- hexagonal MoCu3 in P-6m2: GGA-PBE calculated density 9.066 g/cm^3, average nearest-neighbor distance 2.592 Å, unit-cell parameter a 2.642 Å, c lattice constant 8.686 Å, mean bond length between the Cu site and its 12 nearest neighbours 2.635 Å
- In3Ga4AlAs8 in Pm: GGA-PBE calculated density 5.028 g/cm^3, average nearest-neighbor distance 2.517 Å, unit-cell parameter a 7.251 Å, b-axis lattice constant 4.172 Å, c lattice constant 13.85 Å, interaxial angle β in the conventional cell 99.92 °
- cubic AgCaLaTeO6 in F-43m: r²SCAN calculated density 6.052 g/cm^3, average nearest-neighbor distance 2.139 Å, unit-cell parameter a 8.244 Å, mean bond length between the Ca site and its 12 nearest neighbours 2.919 Å
- tetragonal SnSi3O8 in P-4m2: r²SCAN calculated density 2.369 g/cm^3, average nearest-neighbor distance 1.629 Å, unit-cell parameter a 5.410 Å, c lattice constant 7.925 Å, mean bond length between the Sn site and its 4 nearest neighbours 1.890 Å
- orthorhombic Hf2NbCN2 in Imm2: r²SCAN calculated density 11.76 g/cm^3, average nearest-neighbor distance 2.228 Å, unit-cell parameter a 3.191 Å, b-axis lattice constant 4.510 Å, c lattice constant 9.616 Å, mean bond length between the Nb site and its 6 nearest neighbours 2.275 Å
- tetragonal CsKAgInCl6 in P4/nmm: GGA-PBEsol calculated density 3.580 g/cm^3, average nearest-neighbor distance 2.703 Å, unit-cell parameter a 7.306 Å, c lattice constant 10.55 Å
- CdNi2O4 in Fd-3m, -1.5% biaxial strain in the (110) plane: GGA-PBEsol calculated density 6.550 g/cm^3, average nearest-neighbor distance 1.959 Å, minimum first-shell distance around O 1.927 Å, largest O–ligand distance in the first coordination shell 2.130 Å, out-of-plane strain ε⊥ for the (110) orientation 1.913 %
- rhombohedral TiSn3S8 in R-3m: GGA-PBE calculated density 3.878 g/cm^3, average nearest-neighbor distance 2.526 Å, unit-cell parameter a 7.469 Å, c lattice constant 17.56 Å, mean bond length between the Ti site and its 6 nearest neighbours 2.475 Å